Computed values

orthorhombic Bi2Fe4O9 (bismuth iron oxide) (space group Pbam)
functional: r2SCAN+U
calculated E_g after Li filling: 1.34 eV